Calculated properties

Q: What does SCAN+rVV10 give for V2Se3Te (P-6m2)?
A: The formation energy per atom is -0.67 eV atom⁻¹.

Q: What does LDA give for Ti2HgZnO6 (R3)?
A: The formation energy per atom is -2.47 eV atom⁻¹.

Q: What does r2SCAN+SOC give for In4As3Sb (Pmm2)?
A: The formation energy per atom is -0.34 eV atom⁻¹.

Q: What does HSE06 give for Ba2In2O5 (Ima2)?
A: The formation energy per atom is -2.11 eV atom⁻¹.

Task: estimate the HSE06 result for InPt2Zn (Pmm2).
Answer: formation energy per atom -0.60 eV atom⁻¹

Task: estimate the r2SCAN+rVV10 result for Pt8CuCo (Cmmm).
Answer: formation energy per atom -0.06 eV atom⁻¹

Task: estimate the SevenNet-0 (machine-learned potential) result for MgBa2Si (Amm2).
Answer: formation energy per atom -0.32 eV atom⁻¹

Q: What does LAK give for ScZr2Al6 (P6/mmm) (remark: doubtful: it includes the strain energy of another functional's geometry)?
A: The formation energy per atom is -0.51 eV atom⁻¹.

Task: estimate the r²SCAN result for NbTaAsN (Pc).
Answer: formation energy per atom -0.68 eV atom⁻¹

Task: estimate the SOGGA result for HfNb2C3 (Immm).
Answer: formation energy per atom -0.78 eV atom⁻¹

Task: estimate the r2SCAN-L result for Pd3MoTi4 (P4/mmm).
Answer: formation energy per atom -0.39 eV atom⁻¹

Task: estimate the PBEsol result for Ga5Sb3Se3 (Pmm2).
Answer: formation energy per atom -0.28 eV atom⁻¹

Task: estimate the r2SCAN+D3(BJ)-ATM result for MgS2 (Pa-3).
Answer: formation energy per atom -1.22 eV atom⁻¹

Q: What does BEEF-vdW give for Ti2BaNaO6 (P4/mmm)?
A: The formation energy per atom is -2.73 eV atom⁻¹.

Task: estimate the LDA result for Pt5SiP (P4/mmm).
Answer: formation energy per atom -0.36 eV atom⁻¹

Q: What does WC give for SnRh7 (Fm-3m)?
A: The formation energy per atom is -0.13 eV atom⁻¹.

Task: estimate the r²SCAN result for ScCu2CrN (P4/mmm) (remark: doubtful).
Answer: formation energy per atom 0.07 eV atom⁻¹

Task: estimate the SevenNet-l3i5 (machine-learned potential) result for In2Ca2I3Cl3 (Cm).
Answer: formation energy per atom -1.54 eV atom⁻¹

Q: What does PBEsol give for InNi2Pd (P4/mmm)?
A: The formation energy per atom is -0.17 eV atom⁻¹.

Task: estimate the r²SCAN result for Hg4BeS5 (I-4).
Answer: formation energy per atom -0.41 eV atom⁻¹

Q: What does SCAN give for SnGeMo2O8 (Imm2) (remark: not the ground state; doubtful: it includes the strain energy of another functional's geometry)?
A: The formation energy per atom is -1.95 eV atom⁻¹.

Task: estimate the rVV10 result for Sn2P2Te5 (P-3m1).
Answer: formation energy per atom 0.00 eV atom⁻¹

Task: estimate the HSE06 result for BiLaBa2O6 (Fm-3m) (remark: doubtful: it includes the strain energy of another functional's geometry).
Answer: formation energy per atom -2.37 eV atom⁻¹

Q: What does MS-B86bl give for InCuAuPd (Pmmm)?
A: The formation energy per atom is -0.29 eV atom⁻¹.